DFT results

[r2SCAN+rVV10] C8H8Cu3Na2O16 (P-1, no. 2): formation enthalpy = -1.03 eV atom⁻¹
[r²SCAN] ordered AuAlSe1.5S0.5 (C2, no. 5): elastic constant C11 = 48.2 GPa, elastic constant C12 = 31.4 GPa, elastic constant C13 = 13.7 GPa, elastic constant C22 = 62.7 GPa, elastic constant C23 = 20.5 GPa, elastic constant C33 = 59.6 GPa
[r2SCAN+rVV10] EuO2H2I (P21/m, no. 11): Js = 0.81 T, spin polarization at the Fermi level = 77 %
[r2SCAN+rVV10] PuPa3K4Te8 (R-3m, no. 166): occupation n_5f per Pu atom = 5.6, EF-referenced center of mass of the occupied Pu 5f partial DOS = -0.78 eV, occupation n_5s per Te atom = 1.7, EF-referenced center of mass of the occupied Te 5s partial DOS = -11.50 eV, occupation n_5p per Te atom = 4.6, EF-referenced center of mass of the occupied Te 5p partial DOS = -3.13 eV
[r²SCAN] PtIrMo (Imm2, no. 44): elastic constant C11 = 605 GPa, elastic constant C12 = 235 GPa, elastic constant C13 = 117 GPa, elastic constant C22 = 499 GPa, elastic constant C23 = 254 GPa, elastic constant C33 = 515 GPa
[r2SCAN+rVV10] C14H18Cl2N2Pd (P-1, no. 2): formation enthalpy = -0.17 eV atom⁻¹
[r²SCAN] Rh12SrSi6 (R-3m, no. 166): worst-axis ρ0λ = 18.6 ×10⁻¹⁶ Ω m²
[r²SCAN] Ca2PdZn (P4/mmm): average volume per atom = 22.8 Å3/atom